Simulation summary

- AuCu3OS (space group R3m), (11-20) surface, 9.8 Å film: optB88-vdW (remark: doubtful: it includes the strain energy of another functional's geometry) surface energy γ 0.63 J/m^2
- ordered Hf$_{0.5}$Zr$_{0.5}$N(110) slab (space group P4/mmm, tetragonal), t$_{film}$ = 6.8 Å: DFT (PBE) (remark: doubtful: it includes the strain energy of another functional's geometry) surface energy γ 1.43 J/m^2
- Hf$_4$C$_3$N(11-20) slab (space group R-3m, rhombohedral), t$_{film}$ = 8.2 Å: SevenNet-l3i5 (machine-learned potential) surface energy γ 3.02 J/m^2
- CoCu2 (space group Fm-3m), (110) surface, 7.8 Å film: MACE-MPA-0 (machine-learned potential) surface energy γ 0.94 J/m^2
- L10 NiCu (space group P4/mmm), (110) surface, 14.2 Å film: DFT-LDA (remark: doubtful: it includes the strain energy of another functional's geometry) surface energy γ 2.43 J/m^2
- zinc-blende InSb (space group F-43m), (110) surface, 7.0 Å film: DFT (PBE) surface energy γ 0.37 J/m^2
- rocksalt aluminium nitride(110) slab, t$_{film}$ = 12.9 Å: DFT (PBE) surface energy γ 3.10 J/m^2
- Fe2CoPt (space group Immm), (010) surface, 4.3 Å film: DFT (PBE) surface energy γ 1.86 J/m^2